Computed values

Crystal	Space group	System	Method	Remark	Result	experiment
Au1 Sn1	-	film, in (110) orientation,, ca. 15 Å thick, outermost gold exchanged for silver	DFT-PBEsol	-	mean nearest-neighbour distance 2.937 Å; thickness t measured between outermost atomic centres 12.50 Å; substituent–host NN distance in the slab 2.989 Å	-
InZnBr3	P1	Hg substituting for Zn (site 1 of 2), 1 in 6	PET-OMat-S (machine-learned potential)	-	ΔE_sub 1.39 eV	-
CsLiPbSe2	-	(001) film, about 10 Å thick (on the ordered crystal's own axes), with Rb for the outermost Cs	DFT (LDA)	-	calculated direct gap E_g,dir 1.554 eV	-
Pb6STeSe4	Cm	-	DFT-HSE06	-	mixing enthalpy with respect to C2/m Pb₆STe₅ and C2/m Pb₆SSe₅ 4.369 meV atom⁻¹	-
tetragonal Al4 La1 Y5	P4/mmm, #123	neutral lanthanum vacancy (VLa), periodic cell with 40 atoms	DFT-PBEsol	-	DOS within ~0.4 eV of E_F 0.708 states/eV per atom	-
monoclinic S2 Te3 Y6 Zn1	C2/m, #12	selenium substituting for sulfur (SeS), on 1 of 6 sublattice sites	MACE-MPA-0 (machine-learned potential)	-	ΔE_sub 0.37 eV	-
Ag2Cr2O7	C2/m	-	RS-DDH	-	calculated largest gap near E_F 2.047 eV; calculated electronic gap between occupied and empty levels 2.047 eV	-
ferroelectric LiNbO3	R3c	Ge substituting for Nb, 1 in 8	r²SCANh	-	total spin moment m_s of the cell 1 μ_B; largest atomic spin magnetic moment 0.249 μ_B	-
CuPN2	I-42d	Al substituting for Cu, 1 in 8	DFT-r2SCAN	-	length of lattice vector a 4.485 Å; c 7.673 Å; avg. dopant–NN distance (4 neighbors) 1.896 Å; volumetric strain based on volume per atom 1.117 %	-
orthorhombic ordered WSe₁.₅Te₀.₅	Pmm2, #25	bismuth substituting for tellurium (BiTe), on 1 of 4 sublattice sites	optB88-vdW	doubtful: the moment doesn't fit the electron count, so bands are partly filled on this k-mesh	total spin moment m_s of the cell 0.751 μ_B; largest atomic spin magnetic moment 0.146 μ_B	-
tetragonal Ca1 Rh1 Si1	P4/nmm, #129	nickel substituting for silicon (NiSi), on 1 of 8 sublattice sites	r²SCAN+rVV10	-	ΔE_sub 2.00 eV	-
(11-20)-oriented trigonal Ag3 Co1 Cu2 surface	P3m1, #156	8.2 Å thick layer	BEEF-vdW	doubtful: it includes the strain energy of another functional's geometry	surface formation energy 0.88 J/m2	-
(11-20)-oriented trigonal F6 K1 Mn1 V1 surface	P312, #149	5.5 Å thick layer	r²SCAN+rVV10	-	conduction band minimum below the vacuum level 2.90 eV	-
Pu2Pt	Pnma	(001) surface, 4.6 Å film	PBEsol+SOC	-	magnetization M 3.49 μB per atom	-
monoclinic Ba2 O9 V3	P2₁, #4	potassium substituting for barium (K_Ba) (10-fold site), on 1 of 4 sublattice sites	DFT-HSE06	doubtful: it includes the strain energy of another functional's geometry	ΔE_sub 4.22 eV	-
hexagonal Hg1 Rb6 S4	P6₃mc, #186	bromine substituting for sulfur (BrS) (8-fold site), on 1 of 16 sublattice sites	DFT (LDA)	doubtful	total spin moment m_s of the cell 0.012 μ_B; largest atomic spin magnetic moment 0.001 μ_B	-
(001)-oriented monoclinic Ag5 Pd2 surface	C2/c, #15	3.7 Å thick layer	r²SCAN+SOC	-	DOS within ~0.2 eV of E_F 0.422 states/eV per atom	-
orthorhombic Ag5 Au1 Sn2	Amm2, #38	-	DFT-r2SCAN	-	density 10.47 g cm⁻³; mean nearest-neighbour distance 2.846 Å; length of lattice vector a 9.273 Å; lattice parameter b 3.044 Å; c 10.94 Å; mean interatomic distance between gold and its 8 nearest neighbouring atoms 2.895 Å	-
monoclinic Fe1 Ga5 Ir6	C2/m, #12	silicon substituting for gallium (SiGa) (site 3 of 3), on 1 of 10 sublattice sites	DFT-r2SCAN	-	length of lattice vector a 7.353 Å; lattice parameter b 12.85 Å; c 4.286 Å; avg. dopant–NN distance (8 neighbors) 2.543 Å; volumetric strain based on volume per atom -0.421 %	-
(100)-oriented tetragonal Cd1 Mg2 Se4 Zn1 surface	I-42m, #121	14.8 Å thick layer	DFT-r2SCAN	-	conduction band minimum below the vacuum level 5.34 eV	-
(11-20)-oriented hexagonal Ge1 N2 Si1 V4 surface	P-6m2, #187	4.4 Å thick layer	DFT-r2SCAN	-	DOS within ~0.2 eV of E_F 0.681 states/eV per atom	-
tetragonal Al1 Cu4 La2 Sn3	P-4m2, #115	neutral copper vacancy (VCu) (site 2 of 3), 30-atom cell, μ_i = μ_i(pure element)	DFT-PBEsol	-	E_f 0.70 eV	-
tetragonal Li1 Mn1 Sb1	P4/nmm, #129	neutral interstitial antimony (Sbᵢ), periodic cell with 24 atoms	r²SCAN+rVV10	doubtful: the moment doesn't fit the electron count, so bands are partly filled on this k-mesh	total spin moment m_s of the cell 0.542 μ_B; largest atomic spin magnetic moment 4.236 μ_B	-
tetragonal Li2 Mn1 Se4 Sn1	I-4, #82	antimony substituting for manganese (SbMn), on 1 of 4 sublattice sites	DFT-PBEsol	doubtful: the moment doesn't fit the electron count, so bands are partly filled on this k-mesh	calculated largest gap near E_F 0.529 eV; calculated electronic gap between occupied and empty levels 0.000 eV	undoped Li2 Mn1 Se4 Sn1 (orthorhombic): band gap 2.03 eV
(100)-oriented orthorhombic Cd5 S3 Se1 Te1 surface	Imm2, #44	4.3 Å thick layer	DFT-PBEsol	-	conduction band minimum below the vacuum level 3.74 eV	-
monoclinic C3 O2 Ti6	C2/m, #12	-	DFT-r2SCAN	-	ΔE_f -1.72 eV/atom	-
orthorhombic Br1 Po1 Sc1	Pmmn, #59	neutral bromine vacancy (VBr), 24-atom cell, μ_i = μ_i(pure element)	rVV10	-	E_f 3.44 eV	-
Mo2Rh3Co3	P-6m2	Cu substituting for Co, 1 in 9	DFT-r2SCAN	-	DOS within ~0.4 eV of E_F 0.690 states/eV per atom; degree of spin polarisation around E_F 0.63 %; total spin moment m_s of the cell 10.26 μ_B; largest atomic spin magnetic moment 1.606 μ_B	-
Sr2SiO4	P21/m	(010) surface, 14.2 Å film	DFT-r2SCAN	-	ionization potential (IP) 5.78 eV	-
(10-10)-oriented D019 TiCo₃ surface	-	8.7 Å thick layer	DFT-r2SCAN	doubtful	DOS within ~0.2 eV of E_F 0.950 states/eV per atom; degree of spin polarisation around E_F -60.22 %; largest atomic spin magnetic moment 1.843 μ_B	-
tetragonal ordered In₀.₄Ga₀.₆P	I-4m2, #119	-	DFT-PBEsol	-	ΔE_f -0.31 eV/atom	-
trigonal Hg1 O1	P3₂21, #154	antimony substituting for mercury (SbHg), on 1 of 12 sublattice sites	r²SCAN+rVV10	doubtful	ΔE_sub -0.64 eV	-